- InVO$_{4}$ (indium vanadium oxide) [Pnc2], neutral In$_{\mathrm{V}}$ defect, vs. pure elements, 24 atoms/cell: PBEsol formation energy E$_{f}$ 6.95 eV